Calculated properties

Within GGA-PBEsol, NbB4 (P63/mmc) is found to have a volume per atom of 9 Å3/atom.